Simulation summary

We ran LDA on CdGa2GeO6 in P-3m1 (remark: doubtful: it includes the strain energy of another functional's geometry) and found that its ΔEf is -1.7 eV atom⁻¹.